First-principles data

| compound | space group | method | remark | result |
|---|---|---|---|---|
| SmPt2In7 | I4/mmm | r2SCAN | 4f moments left out | net magnetic moment 0.00 μB/atom |
| Mg3Li4GeAs2 | P3m1 | r2SCAN | - | volume 18.3 Å³/atom |